Computed values

Within ωB97X-D3(BJ), the product complex of the gas-phase silylation MnCp2 + SiH4 → Mn(SiH3)Cp + CpH (sextet) is found to have a Mn-C distance (bond that the reaction breaks) of 2.76 Å, a Mn-C Mayer bond order (bond that the reaction breaks) of 0.34, a H-Si distance (bond that the reaction breaks) of 2.71 Å, a H-Si Mayer bond order (bond that the reaction breaks) of 0.00, a Mn-Si distance (bond that the reaction forms) of 2.51 Å and a Mn-Si Mayer bond order (bond that the reaction forms) of 0.90.